Computed values

1. Sc₂MgGeO₆ (P3̄m1, #164), biaxial ε∥ = +0.8%, (0001) plane: GAM (remark: without LO-TO splitting) top optical phonon 729 cm⁻¹